Y_Hf in TiN(111)/o-Hf₀.₅Zr₀.₅O₂/TiN(111) (O excess of 5.6 nm⁻²) (interface 1, 2.9 Å from the electrode's outermost plane, site with 7 O neighbours, 6.3×10¹³ per cm²) was studied in PBEsol (remark: one site in one model), where its defect-induced gain in Bader electrons of the electrode equals -0.34 and its qB(Y), the net Bader charge equals 2.07 e.
An In atom (bonded to 5 O; to 6 O without the defect; 2.68 Å from the defect) at interstitial H (charge +1; as a hydroxyl; nearest metals Zn at 2.4 Å, Zn at 2.5 Å, Zn at 2.6 Å, In at 2.7 Å and Zn at 2.8 Å) in amorphous indium-zinc oxide (1:3 In:Zn) was studied in LAK on r2SCAN geometries (remark: such values missed their lab check, which had only other elements; a learned potential made the glass; includes a lasting rearrangement of the glass), where its QCC C_Q for In-115 equals -241 MHz.
Within transition-state theory on HSE06-D3(BJ)//r2SCAN+rVV10, butanethiol adsorbed on Ge(100)-(2×1):H with one H per dimer atom (1.28 nm² periodic slab, gas held at 10 Pa) (remark: not checked against measurements) is found to have a log10 of the equilibrium site occupancy (fraction of sites) by the intact molecule at 250 °C, neglecting reactions of -8.2.
Within ωB97M-V//ωB97X-D3(BJ), dissociative electron attachment to gas-phase MoCl₂(CO)₂ producing MoCl₂(CO)⁻ and CO (remark: not checked against measurements) is found to have a thermodynamic threshold energy at 0 K of -0.84 eV.
Within r2SCAN, an O atom (bonded to 3 In; 3.19 Å from the defect) at an O vacancy (charge 0; the missing O was bonded to 4 In; nearest metals In at 1.8 Å, In at 2.0 Å, In at 2.6 Å, In at 3.0 Å and In at 3.7 Å) in amorphous In2O3 (remark: such values missed their lab check; a learned potential made the glass; it may ionize in a larger cell) is found to have a nuclear quadrupole coupling constant C_Q of ¹⁷O of 4.56 MHz and an asymmetry parameter η of the electric field gradient tensor of 0.59.
Within optB88-vdW//rev-vdW-DF2, cubic Zn₂₂Zr (#227) (remark: not checked against measurements) is found to have an enthalpy of formation of -0.06 eV per atom.
Within ωB97X-D3(BJ), gaseous Zn(OH)⁺ (singlet, cation of: hydroxozinc) is found to have a harmonic vibrational frequency of mode 1 of 3 (ascending order) of 705 cm-1, a harmonic vibrational frequency of mode 2 of 3 (ascending order) of 872 cm-1 and a harmonic vibrational frequency of mode 3 of 3 (ascending order) of 3807 cm-1.
Within PBEsol on rescaled r2SCAN geometries, a substrate-free layer, 0.84 nm thick, parallel to the (001) plane of orthorhombic nickel monosilicide (#62) (12 atomic layers thick, terminated on each side by Si 0.59 Å above the next Ni plane before relaxation, ordered top-side N adsorption at 5.9×10¹⁴ atoms/cm², [100] transport at 300 K) (remark: not checked against measurements; for the clean film: a slightly lower magnetic state may exist) is found to have a ballistic conductance ratio G/G_clean (same crystallographic direction) of 0.872.